formula	space group	system	theory	remark	result
CCHCHC(CH)CHC* + O* -> CCHCHC(C)CHC* + OH* on Rh (111)	-	-	rev-vdW-DF2	this method missed its lab check	barrier height from the separately adsorbed reactants 1.45 eV
indium zinc oxide (amorphous, 1 In per 1 Zn)	-	In atom (bonded to 6 O; 3.89 Å from the defect) at interstitial H (charge -1; as a hydroxyl; nearest metals In at 2.6 Å, In at 2.6 Å, Zn at 2.7 Å, In at 2.7 Å and In at 2.9 Å)	HSE06 on r²SCAN geometries	such values missed their lab check, which had only other elements; a learned potential made the glass; it may ionize in a larger cell; metals trap two of the electrons, and in HSE06 such forms are almost never as stable as charge +1	indium-115 quadrupolar coupling C_Q -144 MHz
gas-phase ion-pair formation e⁻ + SiH3(dmp) → SiH3⁻ + dmp⁺ (rearranged) + e⁻	-	dmp: 3-dimethylaminopropyl	ωB97M-V//ωB97X-D3(BJ)	not checked against measurements	0 K thermochemical limit for the reaction 7.21 eV
one Ne atom on free-standing monolayer 1H-MoS2 with one Mo vacancy	-	-	transition-state theory on r²SCAN+rVV10	not checked against measurements; rough, by a factor of ten or more; no tunnelling	log10 k (through-sheet barrier-crossing rate k in s⁻¹ per opening, from gas at 1 bar, 25 °C) -34.3; log10(A/s⁻¹) for barrier crossing through the sheet, per pore, from the gas at 1 bar and 25 °C 5.8; log10 k (through-sheet barrier-crossing rate k in s⁻¹ per opening, from gas at 1 bar, 400 °C) -11.7; log10(A/s⁻¹) for barrier crossing through the sheet, per pore, from the gas at 1 bar and 400 °C 6.0
SiH2Cl2/Cu(111) adsorption system	-	-	rev-vdW-DF2	-	ΔZPE of adsorption -0.05 eV; net atoms-in-molecules (AIM) charge of the adsorbate -0.18 e; ΔΦ upon adsorption (1 adsorbate per 0.9 nm²) 0.14 eV; wavenumber of the stiffest harmonic adsorbate mode 1411 1/cm
Cl substituting for Al at the Σ3 (112)[1-10] symmetric tilt grain boundary in CsCl-type IrAl	-	one solute atom per 0.88 nm²	RPBE	not checked against measurements	Rice-Wang strengthening energy per solute atom (positive = strengthening, negative = embrittling), solute in its most stable site on either fracture surface -4.09 eV
CaHfO3 crystallized in a perovskite lattice	-	monodomain P21/m phase under +3% (001) epitaxial strain, pseudocubic axes chosen so that a ≤ b, 0 K, lattice vectors fixed	r²SCAN+rVV10 with PBEsol's Born charges and ε∞	not checked against measurements	relative permittivity normal to the film between −1 and +1 MV/cm 21.5; P(1 MV/cm) − P(0) along the film normal 1.81 μC cm⁻²; out-of-plane energy storage density at 1 MV/cm 0.91 J/cm³
polar orthorhombic (Pca21) Hf0.5Zr0.5O2 with Sc on 6.25% of the cation sites and compensating vacancies on 1.56% of the O sites	-	stress-free, one quasi-random Hf15Zr15Sc2O63 cell	PBEsol	not checked against measurements	unit-cell dimension a 5.233 angstrom; b-axis lattice parameter 5.034 angstrom; lattice constant c 5.067 angstrom
gas-phase reaction SiBr2I2 → SiBr2 + I2	-	-	ωB97M(2)//PBE0-D3(BJ)	the same calculation in ωB97M-V missed its lab check on main-group barriers	transition-state enthalpy relative to reactants at 298 K, one step 325.5 kJ/mol
surface reaction CH3(a) → CH2(a) + H(a) on the Si termination of HfSi(210) (unit cell axes b < c < a)	-	-	rev-vdW-DF2	not checked against measurements	ΔE of reaction with adsorbates at infinite separation -0.16 eV
clean Si0.25Ge0.75(001)-2×1	-	band of the symmetric Si-Cl stretch of Cl bonded to Si (mixed with the Si-Si stretch of SiH bonded to two Cl and Si; one mode per cell) at the reacting site after the step SiH2Cl2(g) → SiHCl2* + H* (at the two atoms of one dimer (bare Si and bare Si)), 2.5 nm² supercell	r²SCAN+rVV10	the product may have lower forms	average bond length for the stretching mode 2.056 angstrom; interatomic force constant along the bond axis, from the Cartesian Hessian 14.4 eV/Å²; weight of the assigned motion in the band 50 %
reaction Al(N(CH3)2)(Cp)* → Al(N(CH3)2)* + (Cp)* on Al-terminated θ-CuAl2(001)	-	-	harmonic transition-state theory on rev-vdW-DF2	this method missed its lab check on barriers	log10(k1/s⁻¹), forward step, T = 200 °C 6.5; log10(k1/s⁻¹), forward step, T = 300 °C 7.5; log10(k1/s⁻¹), forward step, T = 400 °C 8.2; base-10 logarithm of the per-site reverse rate constant in s⁻¹ at 300 °C and unit coverages 8.8
bare m-HfO2(-111) surface	-	ordered monolayer of the phosphonic acid C6H6F9O3P (R-PO(OH)2 → RPO3H* + H*, R = 1H,1H,2H,2H-perfluorohexyl, H* on a surface anion), 2.29 × 10¹⁴ molecules/cm², 1 per cell	rev-vdW-DF2	protons moved, so the layer isn't quite the equation's product	N_gauche in the tails 0 per cell; average number of bonds to the surface 3 per molecule; average distance from the adsorbate's O to the surface Hf atoms it is bonded to 2.17 angstrom
AlN	-	iridium substitutional on aluminum (Ir_{Al}), charge state +2, free-carrier scattering neglected, defect concentration 1 × 10²⁰ cm⁻³	r²SCAN + T-matrix and Boltzmann transport	this method missed its lab check on dopants that give free carriers; the defect's scattering is probably a little low	average rate of phonon scattering by defects at 2 THz 73 ns⁻¹; average rate of phonon scattering by defects at 3 THz 270 ns⁻¹; average rate of phonon scattering by defects at 4 THz 230 ns⁻¹; average rate of phonon scattering by defects at 6 THz 74 ns⁻¹; average rate of phonon scattering by defects at 8 THz 110 ns⁻¹; average rate of phonon scattering by defects at 12 THz 140 ns⁻¹
β-Si3N4(0001) with 6.0 Cl and 6.0 NH per nm²	-	recoil ejection of H from the surface, H recoil perpendicular to and away from the surface, site 1.01 Å below the outermost atom, 1 H–N surface bond, cell area 1.50 nm², 0 K	r²SCAN molecular dynamics	not checked against measurements; from the kinematics of one elastic head-on hit from behind, so not a sputtering threshold	lowest helium ion kinetic energy that can impart the threshold recoil 8.18 eV; lowest neon ion kinetic energy that can impart the threshold recoil 29.0 eV; lowest argon ion kinetic energy that can impart the threshold recoil 54.8 eV; lowest krypton ion kinetic energy that can impart the threshold recoil 112 eV; lowest xenon ion kinetic energy that can impart the threshold recoil 174 eV; threshold incident electron energy Eth for knock-on ejection 2.41 keV
α-Al2O3 (0001) (hydroxylated, bridging OH: 15.3 nm⁻²)	-	surface O atom (bonded to H and 2 Al, and to Al of the adsorbate; donating 2 H bonds to O; 0.1 Å above the adsorbate-free surface's top heavy atom) beside intact adsorbed AlF3, coverage 0.73 × 10¹⁴ cm⁻²	r²SCAN on r²SCAN+rVV10 geometries	-	Bader atomic charge q(O) in the electronic ground state -1.56 e; Q_Bader of O (final state, incl. core-hole charge) -0.97 e
α-cristobalite SiO2(101) with 4.9 single silanols per nm²	-	band of the Si-O stretch of OH bonded to Si (mixed with the bend of OH bonded to Si; motion of the slab's own bonds; 3 modes per cell) at the reacting site before the step Hf-O-H* + ZrCl4 → Hf-O-ZrCl3* + HCl (earlier: HfCl4 binds at O-H and loses Cl as HCl, then H2O replaces the grafted group's Cl with OH, releasing HCl (three times)), 1.6 nm² cell	r²SCAN+rVV10	such values missed their lab check in r2SCAN+rVV10	ω_harm (intensity-weighted mean) 936 1/cm; harmonic wavenumber after deuteration (H → D) 945 1/cm
low-density amorphous InGaZnO4 (5.53 g/cm³)	-	O atom (bonded to 2 Ga and 1 Zn; 3.17 Å from the defect) at an O vacancy (charge +2; the missing O was bonded to 1 In, 1 Ga and 2 Zn; nearest metals Ga at 2.4 Å, In at 2.5 Å, Zn at 2.5 Å, Zn at 2.8 Å and Ga at 3.2 Å)	r2SCAN	such values missed their lab check; a learned potential made the glass	C_Q (e²qQ/h) of ¹⁷O 5.18 MHz; electric-field-gradient (EFG) asymmetry η 0.36
gas-phase dissociative ionization e⁻ + Si(nBu)F3 → Si(nBu)F2 + F⁺ + 2 e⁻	-	-	ωB97M-V//ωB97X-D3(BJ)	not checked against measurements	0 K thermochemical limit for the reaction 24.50 eV
a-Ta2O5 (4.7 OH/nm²)	-	reaction [C6H5N]H* + Ru(EtCp)2 → [C6H5N]Ru(EtCp)* + EtCpH (Ru(EtCp)2 = bis(ethylcyclopentadienyl)ruthenium) at a full inhibitor layer of aniline (bound by aniline + OH* → C6H6N* + H2O; 3.9 per nm²), less one molecule per cell,, 1.27 nm² surface unit cell	HSE06-D3(BJ)//r²SCAN+rVV10	not checked against measurements; one patch of a glass that a learned potential made; the slab has a lower form	ETS relative to the separated reactants 2.22 eV; final-state energy with products adsorbed, relative to reactants at infinite separation 1.33 eV; reaction energy to the fully separated products, referenced to the separated reactants 2.33 eV
the gas-phase reaction MoOF4 + Si(NH2)3 → MoOF3 + SiF(NH2)3	-	second reactant: a molecular model of a K centre, which is a threefold Si with an unpaired electron; surface modeled: silicon nitride	ωB97X-D3(BJ)	-	q_Mo (Hirshfeld, product 1) 1.05 e; Si-F distance (new bond, second product) 1.61 angstrom; Mayer's bond order for the new silicon-fluorine bond in the second-listed product 1.09; Hirshfeld charge of the silicon atom in the second product 0.50 e
hexagonal La2O3	P-3m1, No. 164	fluorine substitutional on oxygen (F_{O}), charge 0, spin 1/2, on the O site with 6 La at a mean 2.73 Å, about C3v symmetry, nucleus: O with 4 La at 2.32 to 2.38 Å, 2.37 Å from the atom with the most spin, mean of 3 alike	HSE06	this charge is never the stable one; the defect's images may have set the spin's place	principal component of A(¹⁷O) with the smallest absolute value 2.05 MHz; ¹⁷O principal hyperfine coupling constant (middle by magnitude) 2.21 MHz; ¹⁷O HFC principal value Aii (greatest in magnitude) -7.59 MHz; core-polarisation term of the isotropic ¹⁷O HFCC 2.10 MHz
indium zinc oxide (amorphous, 5 In per 1 Zn)	-	In atom (neighbours O at 2.01, 2.11, 2.12, 2.14 and 2.21 Å; nearest metal In at 3.15 Å; 5.15 Å from the defect) at an O vacancy (charge +1; the missing O was bonded to 1 In and 2 Zn; nearest metals Zn at 1.8 Å, In at 2.0 Å, Zn at 2.3 Å, In at 3.1 Å and In at 3.6 Å)	r2SCAN	not checked against measurements; a learned potential made the glass; it may ionize in a larger cell; this method's Ga and In couplings were 30 to 70% too small in two measured radicals; the isotropic part lacks core polarization; this form is never the stable one in HSE06	¹¹⁵In hyperfine tensor average (Axx + Ayy + Azz)/3 62.3 MHz; smallest-magnitude principal value of the ¹¹⁵In hyperfine tensor 59.6 MHz; principal ¹¹⁵In hyperfine coupling constant of intermediate magnitude 60.1 MHz; strongest principal hyperfine coupling to the indium-115 nucleus 67.2 MHz
reaction FeI2(CO)(g) + e⁻ → FeI(CO)⁺(g) + I⁻(g) + e⁻	-	-	r²SCAN-D4//ωB97X-D3(BJ)	not checked against measurements	0 K thermochemical limit for the reaction 7.53 eV
HCl-induced splitting of the Si–N bond in a water-solvated silicon nitride cluster (Si(NH2)3-NHSiH3)	-	3 additional explicit water molecules, 1 M preassociated etchant, direct pathway without an adduct, not the lowest pathway found	ωB97M-V/SMD//B3LYP-D4	this method missed its lab check; ωB97M-V's Si-N barriers are far below those from measured etch rates	Gibbs free energy of activation ΔG‡ at 25 °C for the greatest climb from the reactants or any previously reached minimum 137.3 kJ/mol
gas-phase dissociative ionization e⁻ + WCl5(NEtMe) → WCl4(NEtMe) + Cl⁺ + 2 e⁻	-	-	ωB97M-V//ωB97X-D3(BJ)	not checked against measurements	0 K thermochemical limit for the reaction 14.95 eV
Mo30Si45O25 in the amorphous state	-	melt-quenched, static structure	PBEsol + Kubo-Greenwood	the same calculation in r2SCAN missed its lab check on glasses; the true value may be far higher, owing to localization; such Si-rich glasses come out far too low; its elements have begun to separate, so it may depend on the cell's size; a learned potential made the glass	resistivity at 0 K 437 μΩ cm
CuAl2-type AgIn2	-	J ∥ [001] on (100), single crystal, Fuchs-Sondheimer-type diffuse surfaces with p = 0	r²SCAN + a Boltzmann size-effect model	not checked against measurements; its bulk resistivity comes from a calculation that missed its lab check	ρ(295 K) of a square wire, w = h = 5 nm 29.8 μΩ cm; ρ(295 K) of a square wire, w = h = 10 nm 22.2 μΩ cm; ρ(295 K) of a square wire, w = h = 20 nm 17.9 μΩ cm
gas-phase dissociation NiF(dmap) → NiF + dmap	-	dmap: 1-dimethylamino-2-propoxo	ωB97M-V//ωB97X-D3(BJ)	not checked against measurements	D_0 4.54 eV
SiC	P63mc	Si vacancy at the C core of the basal 90° Shockley partial, 4H polytype, Burgers vector 1/3⟨1-100⟩, line along ⟨11-20⟩, glide plane (0001), core structure: glide set, with the single-period reconstruction, one defect per 12.3 Å of line	HSE06 on r²SCAN geometries	not checked against measurements; a neighbour fills the vacancy at the core or in the bulk	ε(-2/-3) − E_VBM in the bulk 2.68 eV
an isolated pair of neutral H and Ar atoms	-	lowest electronic state found, head-on collision, by centre-of-mass energy	scalar-relativistic LDA	not checked against measurements	turning-point distance for a collision energy of 1000 eV 0.1261 angstrom; turning-point distance for a collision energy of 3000 eV 0.0591 angstrom
the aqueous cleavage of the Si-O bond of Si(OH)3-OGa(OH)2(H2O) (a cluster model of a silicate of Ga) by water	-	3 further explicit waters, in pure water, an alternative to the lowest path found, associative path	ωB97M-V/C-PCM//B3LYP-D4	this method missed its lab check; the metal has fewer neighbors than in many solids, so may react far more easily than its film; the metal may hold too few waters; forms with a further bridge, which can be much lower, were left out	Gibbs free energy of activation ΔG‡ at 25 °C for the greatest climb from the reactants or any previously reached minimum 80.0 kJ/mol